First-principles data

We ran DFT-r2SCAN on a LaGa2/GaSb(110) Schottky contact and found that its interfacial energy per unit area (γ_int) is 0.48 J m-2.
When cubic ZrOS(110)/rhombohedral BaTiO3(11-20) is calculated with r2SCAN+rVV10, the ideal work of separation is 1.53 J m-2, the minimum interfacial distance is 2.09 Å and the interface dipole barrier is 1.93 eV.
When an amorphous Zr0.9P0.1O2.05 gate dielectric on Ge is calculated with DFT-r2SCAN (remark: a learned potential made the glass; this method failed its lab check), the insulator density is 4.773 g/cc and the electronic dielectric constant of the gate insulator is 4.103.
We ran r2SCAN+rVV10 on P63/mmc V2AlC(0001) on Pnnm PtO2(100) and found that its minimum interfacial distance is 1.87 Å and its interface dipole barrier is -2.15 eV.
We ran DFT-r2SCAN on a HfNi2Ga/CdTe(001) Schottky contact and found that its interfacial energy per unit area (γ_int) is 0.73 J m-2.
When cubic VN(100)/tetragonal Sn(110) is calculated with r2SCAN+rVV10, the ideal work of separation is 0.92 J m-2, the minimum interfacial distance is 2.84 Å and the work function of VN minus that of Sn is -0.76 eV.
We ran r2SCAN with HSE06's opening on amorphous SiO2/predominantly crystalline HfO2 with an oxide layer of 75% titanium and 25% tin (remark: a learned potential made the glass) and found that its theoretical electronic band gap of the slab model is 3.920 eV.
We ran DFT-r2SCAN on N in place of Ge at the interface of NiGe(101) on Ge(111) (0.9×10¹⁴ per cm²) (remark: another sort of site lies lower; the Fermi level reaches a band edge; an idealized interface; this method failed its lab check) and found that its Schottky barrier height change for electrons relative to the clean interface is 0.05 eV.